loss of Cl⁺ from gas-phase AgCl(CO)⁺ leaving neutral Ag(CO); ωB97M-V//ωB97X-D3(BJ) (remark: not checked against measurements); dissociation energy at 0 K: 7.49 eV
gas-phase dissociation Sb(OEt)⁺ → Sb + OEt⁺ (rearranged); ωB97M-V//ωB97X-D3(BJ) (remark: not checked against measurements); dissociation energy at 0 K: 1.18 eV
O⁻ formation from gas-phase GeO2⁻ by neutral loss of GeO; ωB97M-V//ωB97X-D3(BJ) (remark: not checked against measurements); dissociation energy at 0 K: 3.45 eV
gas-phase dissociation W(CO)4(SMe2)⁻ → W(CO)3(SMe2)⁻ + CO; ωB97M-V//ωB97X-D3(BJ) (remark: not checked against measurements); dissociation energy at 0 K: 2.03 eV
the gas-phase dissociation BMe2(SiCl3)⁺ → BMe(SiCl3)⁺ + CH3; ωB97M-V//ωB97X-D3(BJ) (remark: not checked against measurements); dissociation energy at 0 K: 2.13 eV
I⁻ formation from gas-phase IrI(CO)2⁻ by neutral loss of Ir(CO)2; ωB97M-V//ωB97X-D3(BJ) (remark: not checked against measurements); dissociation energy at 0 K: 1.87 eV
loss of F⁺ from gas-phase MoFCl2⁺ leaving neutral MoCl2; ωB97M-V//ωB97X-D3(BJ) (remark: not checked against measurements); dissociation energy at 0 K: 13.47 eV
gas-phase dissociation Ta(NEtMe)3⁺ → Ta(NEtMe)2⁺ (rearranged) + NEtMe; ωB97M-V//ωB97X-D3(BJ) (remark: not checked against measurements; a ground state's spin is unsure); dissociation energy at 0 K: 4.35 eV
gas-phase unimolecular decomposition of the Zn(SH)2 cation to the Zn(SH) cation and neutral SH; ωB97M-V//ωB97X-D3(BJ) (remark: not checked against measurements); dissociation energy at 0 K: 2.05 eV
the gas-phase dissociation Nb(vinyl)Cl4⁺ (rearranged) → Nb(vinyl)Cl3 + Cl⁺; ωB97M-V//ωB97X-D3(BJ) (remark: not checked against measurements); dissociation energy at 0 K: 7.61 eV
gas-phase dissociation CoCl2(PMe3)⁻ → CoCl(PMe3) + Cl⁻; ωB97M-V//ωB97X-D3(BJ) (remark: not checked against measurements); dissociation energy at 0 K: 1.74 eV
unimolecular decomposition of the isolated, weakly bound TiF3(NH3)⁻ complex to TiF2(NH3)⁻ and atomic F; ωB97M-V//ωB97X-D3(BJ) (remark: not checked against measurements; a ground state's spin is unsure; spin-contaminated); dissociation energy at 0 K: 6.11 eV
gas-phase dissociation of the weakly bound complex AlCl2(PH3)⁻ into AlCl(PH3) and Cl⁻; ωB97M-V//ωB97X-D3(BJ) (remark: not checked against measurements); dissociation energy at 0 K: 1.75 eV
gas-phase dissociation ScCl3(NCMe)⁺ → ScCl3⁺ + MeCN, NCMe: acetonitrile; ωB97M-V//ωB97X-D3(BJ) (remark: not checked against measurements); dissociation energy at 0 K: 2.53 eV
the gas-phase dissociation Ir(EtCp)(CO)2⁻ → Ir(CO)2 + EtCp⁻; ωB97M-V//ωB97X-D3(BJ) (remark: not checked against measurements); dissociation energy at 0 K: 2.42 eV
gas-phase dissociation Si(NEtMe)(OMe)3⁺ → Si(NEtMe)(OMe)2 + OCH3⁺ (rearranged); ωB97M-V//ωB97X-D3(BJ) (remark: not checked against measurements); dissociation energy at 0 K: 4.86 eV